Calculated properties

Compound & Space group & System & Functional & Remark & Result \\
\hline
pyrochlore Lu2Ti2O7 & Fd-3m & - & DFT-PBEsol & - & E$_{form}$ -3.40 eV/atom \\
cubic MoMg & Pm$\bar{3}$m & using the TiMg cell parameters & DFT-PBE & doubtful & magnetic moment 0.63 μB per atom \\